According to detailed balance with unit sticking on rev-vdW-DF2, I atom adsorbed on the Hf/N-terminated (100) surface of HfN (remark: this method missed its lab check on binding energies; the program warned about an electronic state) has a log10 of the desorption rate constant in s⁻¹ (200 °C) of -25.3, a log10 of the desorption rate constant in s⁻¹ (300 °C) of -18.5 and a log10 of the desorption rate constant in s⁻¹ (400 °C) of -13.7. According to detailed balance with unit sticking on r2SCAN+rVV10//rev-vdW-DF2, the ring species CH2CH2CH2CH2CHCH adsorbed on hexagonal-phase MoSi2(10-11) with Si as the outermost layer (remark: the same calculation in rev-vdW-DF2 missed its lab check on binding energies) has a log10 of the desorption rate constant in s⁻¹ (200 °C) of 1.4, a log10 of the desorption rate constant in s⁻¹ (300 °C) of 4.2 and a log10 of the desorption rate constant in s⁻¹ (400 °C) of 6.2. At the detailed balance with unit sticking on optB88-vdW//rev-vdW-DF2 level, SiCl2F2 adsorbed on Si-terminated NbSi2(10-12) (remark: the same calculation in rev-vdW-DF2 missed its lab check on binding energies) shows a log10 of the desorption rate constant in s⁻¹ (200 °C) of 12.2, a log10 of the desorption rate constant in s⁻¹ (300 °C) of 12.7 and a log10 of the desorption rate constant in s⁻¹ (400 °C) of 13.1. At the detailed balance with unit sticking on rev-vdW-DF2 level, WO2 adsorbed on Si-terminated tetragonal WSi2(112) (remark: this method missed its lab check on binding energies; the surface itself rearranges) shows a log10 of the desorption rate constant in s⁻¹ (200 °C) of -44.0, a log10 of the desorption rate constant in s⁻¹ (300 °C) of -33.2 and a log10 of the desorption rate constant in s⁻¹ (400 °C) of -25.7. At the detailed balance with unit sticking on rev-vdW-DF2 level, CH2NH adsorbed on C49 TiSi2(021) with Si termination (a < c < b setting) (remark: this method missed its lab check on binding energies; the surface itself rearranges) shows a log10 of the desorption rate constant in s⁻¹ (200 °C) of -1.6, a log10 of the desorption rate constant in s⁻¹ (300 °C) of 1.8 and a log10 of the desorption rate constant in s⁻¹ (400 °C) of 4.1. According to detailed balance with unit sticking on rev-vdW-DF2, WH2Cp2 adsorbed on W(110) (remark: this method missed its lab check on binding energies; some starts fell apart, so it may be short-lived) has a log10 of the desorption rate constant in s⁻¹ (200 °C) of -36.2, a log10 of the desorption rate constant in s⁻¹ (300 °C) of -26.7 and a log10 of the desorption rate constant in s⁻¹ (400 °C) of -20.1. At the detailed balance with unit sticking on RPBE//rev-vdW-DF2 level, CHCNH2 on Co(0001) (remark: the same calculation in rev-vdW-DF2 missed its lab check on binding energies) shows a log10 of the desorption rate constant in s⁻¹ (200 °C) of -4.3, a log10 of the desorption rate constant in s⁻¹ (300 °C) of -0.5 and a log10 of the desorption rate constant in s⁻¹ (400 °C) of 2.2. According to detailed balance with unit sticking on r2SCAN+rVV10//rev-vdW-DF2, the cyclo[C(CH2)CHCHCHCH] surface species on platinum (111) (remark: the same calculation in rev-vdW-DF2 missed its lab check on binding energies) has a log10 of the desorption rate constant in s⁻¹ (200 °C) of -22.8, a log10 of the desorption rate constant in s⁻¹ (300 °C) of -15.5 and a log10 of the desorption rate constant in s⁻¹ (400 °C) of -10.4. According to detailed balance with unit sticking on rev-vdW-DF2, CH2NCCH/CoAl(110) with mixed Al/Co termination (remark: this method missed its lab check on binding energies) has a log10 of the desorption rate constant in s⁻¹ (200 °C) of -16.8, a log10 of the desorption rate constant in s⁻¹ (300 °C) of -10.6 and a log10 of the desorption rate constant in s⁻¹ (400 °C) of -6.2. According to detailed balance with unit sticking on r2SCAN+rVV10//rev-vdW-DF2, CH3OH/Al3Sc(111) with mixed Al/Sc termination (remark: the same calculation in rev-vdW-DF2 missed its lab check on binding energies) has a log10 of the desorption rate constant in s⁻¹ (200 °C) of 5.9, a log10 of the desorption rate constant in s⁻¹ (300 °C) of 7.5 and a log10 of the desorption rate constant in s⁻¹ (400 °C) of 8.6. According to detailed balance with unit sticking on RPBE//rev-vdW-DF2, Zn(C2H5)(acac) adsorbed on Mo(110) (acac: acetylacetonate) (remark: the same calculation in rev-vdW-DF2 missed its lab check on binding energies; some starts fell apart, so it may be short-lived) has a log10 of the desorption rate constant in s⁻¹ (200 °C) of 6.9, a log10 of the desorption rate constant in s⁻¹ (300 °C) of 9.2 and a log10 of the desorption rate constant in s⁻¹ (400 °C) of 10.7. According to detailed balance with unit sticking on RPBE//rev-vdW-DF2, AlHF2/IrAl(110) with mixed Al/Ir termination (remark: the same calculation in rev-vdW-DF2 missed its lab check on binding energies; a bond is so stretched that an adsorbate may be little more than its pieces) has a log10 of the desorption rate constant in s⁻¹ (200 °C) of -8.5, a log10 of the desorption rate constant in s⁻¹ (300 °C) of -4.1 and a log10 of the desorption rate constant in s⁻¹ (400 °C) of -1.0. At the detailed balance with unit sticking on r2SCAN+rVV10//rev-vdW-DF2 level, the cyclic fragment cyclo[CH2CH2CH2CH2CH2] on Ni-terminated δ-Ni2Si(100), indexed with b < a < c (remark: the same calculation in rev-vdW-DF2 missed its lab check on binding energies) shows a log10 of the desorption rate constant in s⁻¹ (200 °C) of 7.8, a log10 of the desorption rate constant in s⁻¹ (300 °C) of 9.2 and a log10 of the desorption rate constant in s⁻¹ (400 °C) of 10.1. At the detailed balance with unit sticking on r2SCAN+rVV10//rev-vdW-DF2 level, RuO2 on Ru(10-15) (remark: the same calculation in rev-vdW-DF2 missed its lab check on binding energies) shows a log10 of the desorption rate constant in s⁻¹ (200 °C) of -56.9, a log10 of the desorption rate constant in s⁻¹ (300 °C) of -43.9 and a log10 of the desorption rate constant in s⁻¹ (400 °C) of -34.8. At the detailed balance with unit sticking on r2SCAN+rVV10//rev-vdW-DF2 level, AlH2I* on γ-TiAl(110) with Al termination (remark: the same calculation in rev-vdW-DF2 missed its lab check on binding energies; a bond is so stretched that an adsorbate may be little more than its pieces; the slab's lower magnetic state isn't used) shows a log10 of the desorption rate constant in s⁻¹ (200 °C) of -8.4, a log10 of the desorption rate constant in s⁻¹ (300 °C) of -3.9 and a log10 of the desorption rate constant in s⁻¹ (400 °C) of -0.8. According to detailed balance with unit sticking on r2SCAN+rVV10//rev-vdW-DF2, SiCl4 adsorbed on Ir(111) (remark: the same calculation in rev-vdW-DF2 missed its lab check on binding energies) has a log10 of the desorption rate constant in s⁻¹ (200 °C) of 9.3, a log10 of the desorption rate constant in s⁻¹ (300 °C) of 10.3 and a log10 of the desorption rate constant in s⁻¹ (400 °C) of 11.0. According to detailed balance with unit sticking on optB88-vdW//rev-vdW-DF2, AlCl/NiAl(110) with mixed Al/Ni termination (remark: the same calculation in rev-vdW-DF2 missed its lab check on binding energies) has a log10 of the desorption rate constant in s⁻¹ (200 °C) of -7.5, a log10 of the desorption rate constant in s⁻¹ (300 °C) of -3.5 and a log10 of the desorption rate constant in s⁻¹ (400 °C) of -0.7. At the detailed balance with unit sticking on r2SCAN+rVV10//rev-vdW-DF2 level, CHCCHCCF2 adsorbed on Al-terminated θ-CuAl2(001) (remark: the same calculation in rev-vdW-DF2 missed its lab check on binding energies) shows a log10 of the desorption rate constant in s⁻¹ (200 °C) of -23.9, a log10 of the desorption rate constant in s⁻¹ (300 °C) of -16.3 and a log10 of the desorption rate constant in s⁻¹ (400 °C) of -10.9. At the detailed balance with unit sticking on optB88-vdW//rev-vdW-DF2 level, SiF2 on the Si-terminated PtSi(011) surface (axes b < a < c) (remark: the same calculation in rev-vdW-DF2 missed its lab check on binding energies) shows a log10 of the desorption rate constant in s⁻¹ (200 °C) of -2.3, a log10 of the desorption rate constant in s⁻¹ (300 °C) of 1.0 and a log10 of the desorption rate constant in s⁻¹ (400 °C) of 3.3. At the detailed balance with unit sticking on optB88-vdW//rev-vdW-DF2 level, MoOBr4 adsorbate on Mo3Si(110), Si-terminated (remark: the same calculation in rev-vdW-DF2 missed its lab check on binding energies) shows a log10 of the desorption rate constant in s⁻¹ (200 °C) of -21.6, a log10 of the desorption rate constant in s⁻¹ (300 °C) of -14.7 and a log10 of the desorption rate constant in s⁻¹ (400 °C) of -9.9. According to detailed balance with unit sticking on rev-vdW-DF2, CH2NH adsorbate on CoSi2(111), Si-terminated (remark: this method missed its lab check on binding energies) has a log10 of the desorption rate constant in s⁻¹ (200 °C) of 1.5, a log10 of the desorption rate constant in s⁻¹ (300 °C) of 4.3 and a log10 of the desorption rate constant in s⁻¹ (400 °C) of 6.3. According to detailed balance with unit sticking on RPBE//rev-vdW-DF2, CH3CCH adsorbed on Rh(111) (remark: the same calculation in rev-vdW-DF2 missed its lab check on binding energies) has a log10 of the desorption rate constant in s⁻¹ (200 °C) of -2.0, a log10 of the desorption rate constant in s⁻¹ (300 °C) of 1.4 and a log10 of the desorption rate constant in s⁻¹ (400 °C) of 3.7. According to detailed balance with unit sticking on RPBE//rev-vdW-DF2, Al(CH3)I2 adsorbate on Al3Ti(110), Al-terminated (remark: the same calculation in rev-vdW-DF2 missed its lab check on binding energies; some starts fell apart, so it may be short-lived) has a log10 of the desorption rate constant in s⁻¹ (200 °C) of 7.1, a log10 of the desorption rate constant in s⁻¹ (300 °C) of 8.8 and a log10 of the desorption rate constant in s⁻¹ (400 °C) of 10.0. According to detailed balance with unit sticking on rev-vdW-DF2, CH3C(O)CHCCH2 on the Si-terminated IrSi(011) surface (axes b < a < c) (remark: this method missed its lab check on binding energies) has a log10 of the desorption rate constant in s⁻¹ (200 °C) of -10.4, a log10 of the desorption rate constant in s⁻¹ (300 °C) of -5.1 and a log10 of the desorption rate constant in s⁻¹ (400 °C) of -1.4.